r²SCAN+rVV10 gives an Ar interstitial in α-As2Se3 (remark: the guest may have taken a host atom's site) a QTAIM charge of the Ar atom with the defect in the +2 charge state of -0.04 e.

r2SCAN gives an Ar interstitial in Aurivillius-phase SrBi2Ta2O9 [Cmc21] (remark: the guest may have taken a host atom's site) a QTAIM charge of the Ar atom with the defect in the +2 charge state of -0.01 e.

r2SCAN predicts that an Ar interstitial in rutile MgF2 (remark: this charge state isn't settled) has a QTAIM charge of the Ar atom with the defect in the +2 charge state of 0.39 e.